First-principles data

[PBE+U] Li5V6O12 (P-1): net moment = 0.48 μB/atom
[PBE] RuRhCo2 (Cmmm): net moment = 0.50 μB/atom
[PBE] NiFe2 (I4/mmm): net moment = 1.89 μB/atom
[r2SCAN+D3(BJ)] CuF2 (Pbca), -1% uniaxial strain along [100]: net moment = 0.00 μB/atom